## GaAl7Sb8 in P3m1
r2SCAN meta-GGA results
softest optical mode frequency at q = 0 (negative if unstable): 25.72 cm⁻¹
lattice thermal conductivity (κxx + κyy + κzz)/3 at 300 K: 35.98 W/m-K
300 K lattice thermal conductivity (LTC) transverse to the c axis: 40.32 W/m-K
lattice thermal conductivity κL along c at 300 K: 27.29 W/m-K
directionally averaged lattice thermal conductivity at 300 K without isotope scattering: 37.10 W/m-K

## AgZn2AlS4 in I-42m
r2SCAN meta-GGA results
softest optical mode frequency at q = 0 (negative if unstable): 58.35 cm⁻¹
lattice thermal conductivity (κxx + κyy + κzz)/3 at 300 K: 4.619 W/m-K
lattice thermal conductivity κL along c at 300 K: 4.158 W/m-K
directionally averaged lattice thermal conductivity at 300 K without isotope scattering: 4.699 W/m-K

## Ba4As2HBr in R-3m, (0001) in-plane biaxial strain of +3%
HSE06 hybrid DFT results
softest optical mode frequency at q = 0 (negative if unstable): 32.67 cm⁻¹

## RhSn2 in I4/mcm, +1% biaxial strain in the (001) plane
HISS results
softest optical mode frequency at q = 0 (negative if unstable): 91.24 cm⁻¹

## CdMgSSe in P-4m2
PET-OMAD-S (machine-learned potential) results
softest optical mode frequency at q = 0 (negative if unstable): 39.21 cm⁻¹

## TaNbCo4Al6 in I4/mmm, fixed TaNbRh4Al6 cell
r2SCAN meta-GGA results
softest optical mode frequency at q = 0 (negative if unstable): 101.2 cm⁻¹

## V6Ga2C in Immm
PET-OMat-S (machine-learned potential) results
softest optical mode frequency at q = 0 (negative if unstable): 84.97 cm⁻¹

## Cs2KRbSe2 in P-4m2
DFT (PBEsol) results
softest optical mode frequency at q = 0 (negative if unstable): 39.25 cm⁻¹
mean electronic dielectric constant ε∞: 3.538
orientationally averaged refractive index in the long-wavelength limit: 1.881
linear birefringence (e-ray index minus o-ray index): 0.000

## Ag2NaInBr4 in P2/m, fixed K2NaInBr4 cell
DFT (PBEsol) results
softest optical mode frequency at q = 0 (negative if unstable): -58.87 cm⁻¹

## geikielite (MgTiO3) in R-3, (11-20) in-plane biaxial strain of +1%
DFT (PBEsol) results
softest optical mode frequency at q = 0 (negative if unstable): 216.6 cm⁻¹
mean electronic dielectric constant ε∞: 4.744
orientationally averaged refractive index in the long-wavelength limit: 2.178
experiment: unstrained MgTiO3 (geikielite (hexagonal), R-3): refractive index 2.19 (mean index)

## PtAg8 in I4/mmm
MACE-MPA-0 (machine-learned potential) results
softest optical mode frequency at q = 0 (negative if unstable): 79.02 cm⁻¹

## Ba2Nb2O7 in C2/m
r2SCAN meta-GGA results
softest optical mode frequency at q = 0 (negative if unstable): 56.23 cm⁻¹